DFT results

Q: What does r²SCAN give for a Zn atom (bonded to 4 O; to 3 O without the defect; 2.79 Å from the defect) at interstitial H (charge -1; as a hydroxyl; nearest metals Ga at 2.5 Å, In at 2.6 Å, Zn at 2.8 Å, In at 3.0 Å and In at 3.1 Å) in amorphous InGaZnO₄ with a low mass density of 5.24 g cm⁻³ (remark: not checked against measurements; a learned potential made the glass; metals trap two of the electrons, and in HSE06 such forms are almost never as stable as charge +1; without the cell's charged background, about 0.2 eV higher per unit of positive charge; with the core hole its sign may differ)?
A: The Zn 1s XPS binding energy shift (initial-state approximation) referenced to the mean of all Zn sites in the defect-free film is 0.23 eV and the Zn 1s BE shift (initial state only, same atom, defective minus pristine) is -0.10 eV.